First-principles data

- CaNiN (calcium nickel nitride) [P4$_{2}$/mmc], cobalt atom occupying a nickel lattice site, substituted fraction x = 1/8: DFT-PBEsol (remark: doubtful) net spin moment of the cell 0.699 μB
- triclinic copper(II) tungstate, nickel atom occupying a tungsten lattice site, substituted fraction x = 1/4: r²SCAN+rVV10 (remark: not the ground state; doubtful: the cell isn't fully relaxed) net spin moment of the cell 6 μB, largest spin moment on one atom 0.903 μB
- Ag3VS3Se [R3m], Cd substituting for Ag, 1 in 12: r²SCAN+rVV10 net spin moment of the cell 1 μB, largest spin moment on one atom 0.864 μB
- open-framework Si (Si24) [Cmcm], W substituting for Si (site 2 of 3), 1 in 36: BEEF-vdW net spin moment of the cell 1.996 μB, largest spin moment on one atom 1.279 μB
- rubidium lithium lutetium chloride (Rb$_{2}$LiLuCl$_{6}$) [Fm$\bar{3}$m], selenium atom occupying a chlorine lattice site, 16.7% Se doping: DD-r²SCANH net spin moment of the cell 1 μB, largest spin moment on one atom 0.564 μB
- Hf3ZrS7Se [P3m1], I substituting for S (site 1 of 7), 1 in 28: DD-RSH-CAM (remark: doubtful) net spin moment of the cell 0.500 μB, largest spin moment on one atom 0.064 μB
- AgAlS2 [P3m1], Sn substituting for S (4-fold site), 1 in 18: DFT-r2SCAN net spin moment of the cell 2 μB, largest spin moment on one atom 0.383 μB
- M'-lutetium tantalate [P2/c], palladium atom occupying a lutetium lattice site, substituted fraction x = 1/4: DFT-PBEsol net spin moment of the cell 1 μB, largest spin moment on one atom 0.510 μB
- FrTl2Cl3 [I4/mmm], neutral Cl vacancy (next to 1 Fr and 5 Tl), 30-atom cell: DFT (LDA) net spin moment of the cell 0.999 μB, largest spin moment on one atom 0.102 μB
- BaAl$_{2}$O$_{4}$ (barium monoaluminate) [P6$_{3}$22], bromine atom occupying an oxygen lattice site (5-fold site), 12.5% Br doping: r²SCAN+D3(BJ) net spin moment of the cell 1 μB, largest spin moment on one atom 0.069 μB
- cesium copper cadmium selenide (CsCuCdSe$_{2}$) [Cmme], iodine atom occupying a selenium lattice site, substituted fraction x = 1/12: MS0 (remark: doubtful: the moment doesn't fit the electron count, so bands are partly filled on this k-mesh) net spin moment of the cell 0.839 μB, largest spin moment on one atom 0.094 μB
- barium magnesium iron oxide (Ba$_{3}$MgFe$_{2}$O$_{9}$) [P$\bar{3}$m1], manganese atom occupying an iron lattice site, substituted fraction x = 1/6: DFT-r2SCAN net spin moment of the cell 1 μB, largest spin moment on one atom 2.453 μB
- indium vanadate-V, aluminum atom occupying a vanadium lattice site, substituted fraction x = 1/4: PBEsol+U net spin moment of the cell 2 μB, largest spin moment on one atom 0.561 μB
- Mg$_{2}$TiO$_{4}$ (magnesium orthotitanate) [P4$_{1}$22], molybdenum atom occupying a titanium lattice site, substituted fraction x = 1/4: DFT-r2SCAN net spin moment of the cell 1.996 μB, largest spin moment on one atom 1.616 μB
- lithium tantalum oxide (Li$_{7}$TaO$_{6}$) [R3], germanium atom occupying a lithium lattice site (site 1 of 3), substituted fraction x = 1/14: PBEsol+SOC net spin moment of the cell 0.974 μB, largest spin moment on one atom 0.587 μB, largest orbital moment on one atom, in size 0.460 μB
- sodium chromium hydride (Na$_{3}$CrH$_{6}$) [R$\bar{3}$], cadmium atom occupying a chromium lattice site, substituted fraction x = 1/7: DFT-PBEsol net spin moment of the cell 17 μB, largest spin moment on one atom 2.185 μB
- Cd3Zn2SSe4 [Cm], neutral Cd vacancy (next to 3 S and 1 Se), 30-atom cell: r²SCAN+D3(BJ)-ATM (remark: doubtful: the moment doesn't fit the electron count, so bands are partly filled on this k-mesh) net spin moment of the cell 1 μB, largest spin moment on one atom 0.382 μB
- TeSO$_{4}$ [Cc], chlorine atom occupying an oxygen lattice site (site 2 of 4), substituted fraction x = 1/16: r²SCAN+rVV10 net spin moment of the cell 1 μB, largest spin moment on one atom 0.181 μB
- delta′-strontium metasilicate, boron atom occupying a silicon lattice site (site 1 of 2), substituted fraction x = 1/8: DFT-PBEsol net spin moment of the cell 1 μB, largest spin moment on one atom 0.346 μB
- intermetallic NaLi$_{2}$LaBi$_{2}$ [C2/m], calcium atom occupying a sodium lattice site, substituted fraction x = 1/4: PBEsol+D3(BJ) (remark: doubtful) net spin moment of the cell 0.004 μB, largest spin moment on one atom 0.000 μB
- rubidium sodium actinium iodide (RbNa$_{2}$AcI$_{6}$) [R3], barium atom occupying an actinium lattice site, substituted fraction x = 1/4: HLE16 net spin moment of the cell 1.002 μB, largest spin moment on one atom 0.145 μB
- intermetallic CoAg$_{4}$Al$_{3}$ [R3m], neutral antisite aluminum on the silver sublattice (site 1 of 4), supercell of 32 atoms: DFT-PBEsol (remark: doubtful) net spin moment of the cell 1.956 μB
- RbCaCl3 [R3c], neutral Cl vacancy, 30-atom cell: DFT-r2SCAN net spin moment of the cell 1 μB, largest spin moment on one atom 0.062 μB
- PtNi3O6 [R3], neutral Pt-on-Ni antisite (site 2 of 3), 40-atom cell: DFT-PBEsol (remark: doubtful: the moment doesn't fit the electron count, so bands are partly filled on this k-mesh) net spin moment of the cell 2.344 μB, largest spin moment on one atom 1.256 μB
- ordered Si$_{0.5}$Ge$_{0.25}$Sn$_{0.25}$ [P3m1], neutral germanium vacancy (next to 1 Si and 3 Sn), supercell of 36 atoms: DFT (LDA) (remark: doubtful) net spin moment of the cell 0.001 μB, largest spin moment on one atom 0.000 μB
- PtOF2, Se substituting for F (2-fold site) in a sheet, 1 in 16: SOGGA net spin moment of the cell 1 μB, largest spin moment on one atom 0.443 μB
- barium lanthanum niobium oxide (Ba$_{2}$LaNbO$_{6}$) [C2/m], gallium atom occupying a niobium lattice site, substituted fraction x = 1/4: DFT-PBEsol net spin moment of the cell 2 μB, largest spin moment on one atom 0.223 μB
- CsBC$_{4}$N$_{4}$ [C2/c], cadmium atom occupying a boron lattice site, substituted fraction x = 1/4: AM05 net spin moment of the cell 1 μB, largest spin moment on one atom 0.126 μB
- barium strontium gallium oxide (BaSrGa$_{4}$O$_{8}$) [Imm2], neutral gallium vacancy, supercell of 28 atoms: TASK net spin moment of the cell 3.003 μB, largest spin moment on one atom 0.726 μB
- Na$_{2}$IrF$_{6}$ (sodium hexafluoroiridate(IV)) [P$\bar{3}$1m], neutral fluorine vacancy, supercell of 27 atoms: r²SCAN+D3(BJ)-ATM net spin moment of the cell 2 μB, largest spin moment on one atom 0.558 μB
- Pb3SnS4 [Amm2], neutral Sn-on-S antisite (next to 5 Pb), 24-atom cell: r²SCAN+rVV10 net spin moment of the cell 1.999 μB, largest spin moment on one atom 0.437 μB
- sodium beryllium sulfide (Na$_{2}$BeS$_{2}$) [C2/c], phosphorus atom occupying a sulfur lattice site, substituted fraction x = 1/12: mBJ net spin moment of the cell 1 μB, largest spin moment on one atom 0.370 μB